First-principles data

According to r2SCAN+rVV10 with HSE06 band edges, the cubic RhSi (100)/tetragonal ZnP2 (001) interface (remark: this method failed a lab check: a barrier's change between two metals on one substrate) has an electron barrier of 0.936 eV and a hole barrier of 1.19 eV.